Simulation summary

MoO3Y (Pnma) was studied in r2SCAN+U, quasi-harmonic to first order, where its α_V/3 (300 K, r2SCAN+U) equals 7.0 10⁻⁶/K, its linear expansion coefficient α averaged over 300–1000 K using r2SCAN with a Hubbard U correction equals 8.1 10⁻⁶/K, its mean Grüneisen coefficient at 300 K using Hubbard-corrected r2SCAN equals 1.40 and its (∂p/∂T)_V (300 K, r2SCAN+U) equals 3.71 MPa/K.